First-principles data

formula & symmetry & theory & ΔE$_{f}$ [eV atom⁻¹] \\
\hline
C$_{12}$H$_{18}$Cl$_{3}$NO$_{2}$Si$_{2}$Ti & P$\bar{1}$ & r2SCAN+rVV10 & -0.39 \\
AgMg$_{2}$Zr & P4/mmm & r2SCAN & -0.07 \\
YRuSb2 & P4/nmm & r2SCAN & -0.72 \\
La$_{5}$S$_{2}$Se$_{5}$ & C2/m & r2SCAN+rVV10 & -2.37 \\
Ag$_{12}$Ga$_{7}$Mg$_{2}$ & P$\bar{3}$ & r2SCAN & -0.04 \\
HSc$_{2}$ & Pna2$_{1}$ & r2SCAN & -0.36 \\
Y3RuSn3 & C2/m & r2SCAN & -0.73 \\
B$_{4}$NbV & P6/mmm & r2SCAN & -0.75 \\
AgAu$_{2}$Sn$_{2}$ & Immm & r2SCAN & -0.03 \\
Ag$_{2}$Au$_{3}$In$_{2}$ & C2/m & r2SCAN & -0.11 \\
HfTiZn3 & Cmcm & r2SCAN & -0.23 \\
K3Au5Tl & Imma & r2SCAN & -0.34 \\